Calculations on Al-site Mo at the symmetric tilt grain boundary with (112) boundary plane and [1-10] tilt axis in θ-CuAl2 (Al substitutional site, 0.2 Å off the boundary plane, 1 solute/0.83 nm²) with r2SCAN meta-GGA (remark: not checked against measurements) yield a segregation energy relative to a substitutional site in bulk CuAl2 (negative = favorable segregation) of -0.31 eV.